First-principles data

compound & symmetry & system & method & remark & result \\
\hline
ZrN (zirconium mononitride) & Fm-3m, No. 225 & uniaxial tension along [111] superimposed on a constant hydrostatic pressure of 4 GPa, other stress components relaxed, stress and strain relative to the hydrostatic state & r2SCAN & past the first instability in r2SCAN & lateral strain ε$_{lat}$ normal to the plane containing the load axis and [1-10] at 22.5% longitudinal tensile strain -4.1 %; lateral strain ε$_{lat}$ normal to the plane containing the load axis and [1-10] at 25% longitudinal tensile strain -4.3 %; lateral strain ε$_{lat}$ normal to the plane containing the load axis and [1-10] at 27.5% longitudinal tensile strain -4.4 %; lateral strain ε$_{lat}$ normal to the plane containing the load axis and [1-10] at 30% longitudinal tensile strain -4.5 %; lateral strain ε$_{lat}$ normal to the plane containing the load axis and [1-10] at 32.5% longitudinal tensile strain -4.6 %; lateral strain ε$_{lat}$ normal to the plane containing the load axis and [1-10] at 35% longitudinal tensile strain -4.7 % \\
electron-induced dipolar dissociation of gaseous SnCl$_4$(NH$_3$) into Cl⁻ and SnCl$_3$(NH$_3$)⁺ & - & - & CCSD(T)//ωB97X-D3(BJ) & not checked against measurements & thermochemical threshold E$_{th}$(0 K) 6.87 eV \\
surface-fluorinated (-111)-oriented monoclinic HfO$_2$ (fluorine areal density 18.3 nm⁻²) & - & N atom (bonded to 2 C and Si, and to Hf of the surface; one of 2 alike) of intact adsorbed SiH(NMe2)3, θ = 0.76 nm⁻² & r2SCAN ΔSCF on r2SCAN+rVV10 geometries & not checked against measurements; the surface is metastable, as it has a lower form; a bond of the surface opens & N 1s XPS chemical shift vs. gas-phase SiH[N(CH3)2]3 (N bonded to 2 C and Si) 2.84 eV; N 1s XPS binding energy shift due to initial-state effects, relative to N attached to 2 C and Si in 3DMAS vapor 4.00 eV; ΔBE_FS(N 1s) vs. N bonded to 2 C and Si in gas-phase HSi(NMe2)3 -1.16 eV \\
exchange reaction NbH$_3$Cl$_2$(g) + BH$_3$(g) → NbH$_4$Cl(g) + BH$_2$Cl(g) & - & - & PW6B95-D3(BJ)//ωB97X-D3(BJ) & not checked against measurements & 298 K reaction enthalpy 110.5 kJ/mol \\
gas-phase reaction AlMe2(StBu) → AlMe2(SH) + Me2C=CH2 & - & - & transition-state theory on r2SCAN-D4//PBE0-D3(BJ) & not checked against measurements & log10 of the high-pressure-limit unimolecular rate constant k∞ in s⁻¹ at 400 °C -0.8 \\
AlH$_2$Cl* dissociation to AlHCl* + H* on the RuAl(110) surface exposing both Al and Ru & - & - & optB88-vdW//rev-vdW-DF2 & this method puts whole depositions too far uphill & reaction energy E$_{rxn}$, non-interacting separate adsorbates 0.03 eV \\
reaction IrCp(CO)2* + O* → Ir(cyclo[CCHCHCHCH])(CO)2* + OH* on Ir(211) precovered with 7.7 O per nm² & - & slab area 1.82 × 10⁻¹⁴ cm² per cell & rev-vdW-DF2 & this method missed its lab check on clean surfaces' barriers; an adsorbed state may be short-lived & transition-state energy relative to the separately adsorbed reactants 1.18 eV \\
amorphous indium gallium zinc oxide with an atomic ratio of In:Ga:Zn = 2:3:1 & - & O atom (bonded to 1 In and 2 Ga; 2.89 Å from the defect) at an O vacancy holding one H (charge +1; as H on metal; the missing O was bonded to 1 In and 2 Ga; nearest metals Ga at 1.6 Å, In at 2.5 Å, Ga at 2.8 Å, Ga at 2.8 Å and In at 3.2 Å) & r2SCAN & not checked against measurements; a learned potential made the glass; includes a lasting rearrangement of the glass; without the cell's charged background, about 0.2 eV higher per unit of positive charge; with the core hole its sign may differ & initial-state contribution to the O 1s binding energy shift from the average over O atoms in the defect-free film -0.03 eV; initial-state O 1s core-level binding energy shift relative to the same atom in the defect-free structure 0.03 eV \\
deposition of solid W by WCl$_6$(g) + B$_2$H$_6$(g) → W(s) + 2 BCl$_3$(g) + 3 H$_2$(g) & - & - & ωB97M(2) with measured sublimation enthalpies & the same calculation in ωB97M-V missed its lab check & 298 K reaction enthalpy -2.57 eV \\
H interstitial in an amorphous Ga-Zn mixed oxide (Ga:Zn = 1:1 by moles of metal) & - & charge -1, H coordinated by Zn at 1.59 Å and Ga at 2.14 Å, nearest-neighbour O of H at 2.42 Å & r2SCAN & a learned potential made the glass; this method's wavenumbers just missed their lab check & top harmonic frequency among the H vibrations 1642 cm-1; Bader charge of H -0.45 e \\
amorphous In-Zn oxide (In:Zn = 1:2) & - & O atom (bonded to 4 Zn; 2.78 Å from the defect) at interstitial H (charge -1; as H on metal; nearest metals Zn at 1.9 Å, In at 1.9 Å, Zn at 1.9 Å, Zn at 3.2 Å and Zn at 3.2 Å) & r2SCAN & not checked against measurements; a learned potential made the glass; usually not the lowest form at this charge; includes a lasting rearrangement of the glass; without the cell's charged background, about 0.2 eV higher per unit of positive charge; with the core hole its sign may differ & initial-state contribution to the O 1s binding energy shift from the average over O atoms in the defect-free film 0.04 eV; initial-state O 1s core-level binding energy shift relative to the same atom in the defect-free structure -0.17 eV \\
the aqueous cleavage of the B-O bond of B(OH)2-OSi(OH)3 (a cluster model of borosilicate glass) by acid hydrolysis with H3O⁺ & - & 6 further explicit waters, etchant at 1 mol/L, an alternative to the lowest path found, associative path & r2SCAN-D4/SMD//B3LYP-D4 & this method missed its lab check; probably too high, as the hydronium must stay beside the bond & Gibbs free energy barrier at 25 °C (largest rise from the reactants or any preceding minimum) 44.9 kJ/mol \\
Ni(CO)$_4$* → Ni(CO)$_3$* + CO* on the Ni/Si-terminated NiSi(111) surface with 7.8 preadsorbed Ni atoms/nm² & - & slab area 1.16 × 10⁻¹⁴ cm² per cell & harmonic transition-state theory on optB88-vdW//rev-vdW-DF2 & the same calculation in rev-vdW-DF2 missed its lab check on clean surfaces' barriers; the saddle is mainly another motion than the bond's breaking; may be too fast, as any rise to the separated fragments isn't counted & log10 of the reaction probability per gas-surface collision at 300 °C 0.0 \\
cubic gallium(III) phosphide & - & Ga$_\text{P}$, charge 0, spin 1, about C3v symmetry, nucleus: Ga with 3 P at 2.33 to 2.36 Å and 1 Ga at 2.50 Å, 2.5 Å from the atom with the most spin, mean of 3 alike & HSE06 & the ground state is unsure; the isotropic part lacks core polarization & ⁶⁹Ga A-tensor eigenvalue of least magnitude 148 MHz; intermediate-magnitude principal value of the ⁶⁹Ga hyperfine tensor 149 MHz; principal value of A(⁶⁹Ga) with the greatest magnitude 247 MHz \\
TiN (titanium mononitride) & Fm-3m, No. 225 & In solute, Δμ$_i$ ≤ 0 and vacancy E$_f$ ≥ 0 as the only bounds on the rich limits, no limits from other compounds & PBEsol on r2SCAN geometries & not checked against measurements & equilibrium activation energy for diffusion by the interstitial mechanism, relative to its most stable site (Ti-rich limit) 10.84 eV; equilibrium activation energy for diffusion by the interstitial mechanism, relative to its most stable site (N-rich limit) 13.38 eV \\
Al/W co-substituted ZrO$_2$ (monoclinic, P21/c) with cation fractions of 6.25% and 3.12%, respectively & - & fully relaxed Zr$_{29}$Al$_2$WO$_{64}$ supercell, one special quasi-random structure & r2SCAN & not checked against measurements & energy relative to the polar orthorhombic Pca2_1 phase -40.3 meV per formula unit \\
gaseous C2H6 & - & name: ethane & binary-encounter-Bethe (BEB) theory on G0W0 levels//ωB97X-D3(BJ) & not checked against measurements & electron-impact total ionization cross section (TICS) at 15 eV 0.458 Å²; electron-impact total ionization cross section (TICS) at 20 eV 1.94 Å²; electron-impact total ionization cross section (TICS) at 30 eV 4.18 Å²; electron-impact total ionization cross section (TICS) at 50 eV 5.99 Å²; electron-impact total ionization cross section (TICS) at 70 eV 6.35 Å²; electron-impact total ionization cross section (TICS) at 100 eV 6.17 Å² \\
amorphous ternary oxide containing indium and gallium in a mole ratio of 1 to 5 & - & 14 non-hydroxyl O atoms (those within 4 Å of the defect) at interstitial H (charge -1; as a hydroxyl; nearest metals Ga at 2.3 Å, Ga at 2.5 Å, Ga at 2.6 Å, Ga at 2.7 Å and Ga at 2.7 Å) & r2SCAN & not checked against measurements; a learned potential made the glass; metals trap two of the electrons, and in HSE06 such forms are almost never as stable as charge +1; includes a lasting rearrangement of the glass; without the cell's charged background, about 0.2 eV higher per unit of positive charge & average initial-state O 1s core-level binding energy shift relative to the same atoms in the defect-free structure -0.20 eV \\
bixbyite In$_2$O$_3$(111) ALD starting surface with 3.4 bridging hydroxyls (OH) per nm² & - & reaction O-H* + (O)2InMe* → (O)3In* + CH4 (later ligand exchange; following O-H* + InMe3 → O-InMe2* + CH4 and then O-H* + O-InMe2* → (O)2InMe* + CH4; the grafted In is bonded to three O of the surface), slab model with a 1.78 nm² lateral cell & HSE06-D3(BJ)//r2SCAN+rVV10 & not checked against measurements & reaction energy to separated products at the most favorable site found 2.84 eV \\
gaseous TeH(SiMe3) & - & name: hydrido(trimethylsilyl)tellurium & binary-encounter-Bethe (BEB) theory on Hartree-Fock orbitals with an ωB97M-V threshold & this method missed its lab check & peak total electron-impact ionisation cross-section 17.6 Å² \\
HfN & Fm-3m & Be migration by the vacancy mechanism, on N's site, paired with a vacancy of N & optB86b-vdW on r2SCAN geometries & not checked against measurements & solute–vacancy binding energy (positive = attractive) 0.23 eV \\
8-formula-unit SrZrO$_3$ perovskite supercell with 1 Cd substituted for Sr & - & unstressed, Pm symmetry, axes ordered a ≤ b ≤ c (pseudocubic), single domain, 0 K, fixed strain & PBEsol & not checked against measurements; the cell is polar, so this may be a frozen ferroelectric's response & a-axis large-signal dielectric constant κ for a ±1 MV/cm field swing 39.0; induced polarization P$_{ind}$ (1 MV/cm, E ∥ a, stiffer sense) 3.32 μC/cm²; W$_{st}$ (1 MV/cm, E ∥ a, stiffer sense) 1.65 J/cm³; P(1 MV/cm) − P(0) along a in the softer sense 3.41 μC/cm²; W$_{st}$ (1 MV/cm, E ∥ a, softer sense) 1.70 J/cm³ \\
F_O-substituted α-Ga$_2$O$_3$ (R-3c) at an F fraction of 1.04% on the O site, 6.5×10²⁰ cm⁻³ & - & neutral dopants on a regular lattice, r2SCAN cell of the dopant-free crystal, SOC off & LAK on r2SCAN geometries & not checked against measurements & free-electron density normalized to the dopant density (n/N$_{dop}$) 1 \\
the gas-phase reaction CoCp2 + C6H5OH → Co(OC6H5)Cp + CpH & - & second reactant: a molecular model of a phenolic hydroxyl; surface modeled: an oxidised carbon mask, or a resist & ωB97M-V//ωB97X-D3(BJ) & - & Eckart tunneling factor at the highest transition state at 100 °C, quartet path 1; Eckart tunneling factor at the highest transition state at 200 °C, quartet path 1; Eckart tunneling factor at the highest transition state at 300 °C, quartet path 1; Eckart tunneling factor at the highest transition state at 400 °C, quartet path 1 \\
monoclinic zirconium oxide & P2$_1$/c, No. 14 & Ge$_\text{Zr}$-Si$_\text{Zr}$ associate, charge -1, spin 1/2, about C1 symmetry, nucleus: O with 3 Zr at 2.15 to 2.29 Å and 1 Ge at 2.36 Å, 2.36 Å from the atom with the most spin & PBEsol on HSE06 geometries & this charge is never the stable one & isotropic ¹⁷O HFCC -45.5 MHz; A$_{dip}$(¹⁷O) (A∥ = A$_{iso}$ + 2A_dip) -13.2 MHz; ¹⁷O quadrupole coupling constant 1.05 MHz; site spin magnetisation (Voronoi-cell integration) 0.098 electrons \\
O-deficient site (V_O) with 2 H added, close to the monoclinic HfO$_2$(001)/a-SiO$_2$ interface & - & depth in a-SiO$_2$ = 2.0 Å, relative to interface 1 & HISS & one site in one model; the passivant doesn't stay bonded at the defect; not checked against measurements & binding energy (positive if bound) relative to 2 free H atoms (Fermi level at the VBM of monoclinic HfO2) 10.80 eV \\
SiMe3Cl adsorbed on Ge(111), with one Cl on each top Ge atom & - & molecularly adsorbed at 0.80 per nm² & HSE06-D3//r2SCAN+rVV10 & not checked against measurements & ΔE$_{ads}$ (negative means binding) -0.36 eV \\
AlN in the flat-layer P6_3/mmc-type hexagonal structure (planarity imposed), with In on 8.33% and Lu on 8.33% of cation sites & - & fully relaxed Al$_{40}$In$_4$Lu$_4$N$_{48}$ supercell, one special quasi-random structure & r2SCAN & not checked against measurements & energy relative to the wurtzite phase 262.8 meV per formula unit \\
Zn2SnO4 (P4122) with Ce on 6.25% of the Zn sites (1.5×10²¹ cm⁻³) & - & periodic array of neutral dopants, site beside 4 O, at the undoped r2SCAN lattice, site symmetry 2, no spin-orbit coupling & TASK on r2SCAN geometries & not checked against measurements & Fermi energy measured from the bottom of the conduction band for rigid filling of the undoped host bands with as many electrons 1.286 eV; rigid-band density of states at the Fermi level of the undoped host at the same electron concentration 2.3e+21 per eV per cm³ \\
NH$_2$/NH-terminated a-Si$_3$N$_4$ (4.3 NH$_2$ nm⁻², 4.3 NH nm⁻²) & - & C atom (in a molecule with no bond to the surface; bonded to 3 H and O) of intact adsorbed MeOH, θ = 0.86 nm⁻² & r2SCAN ΔSCF on r2SCAN+rVV10 geometries & its lab check passed, but had no case like this; one small patch, and a learned potential made the glass; the surface is metastable, as it has a lower form & C 1s binding energy (referenced to the vacuum level of the adsorbate-free surface, calibrated to one measured line) 290.62 eV \\
added Hf atom in a-Ta$_{50}$C$_{25}$N$_{25}$ & - & largest interstitial voids as initial sites, relaxed, arithmetic mean over sites & r2SCAN & not checked against measurements; a learned potential made the glass & E$_{sol}$ (ref. bulk Hf) -1.02 eV \\
(0001) surface of fluorinated α-Al$_2$O$_3$, 15.3 bridging fluorine atoms per nm², with a further 5.8 HF per nm² adsorbed & - & periodic surface cell, 1.37 nm² in area & r2SCAN+rVV10 & a rebuilt layer, which a real surface needn't reach & no. of broken back bonds (whole cell) 11 \\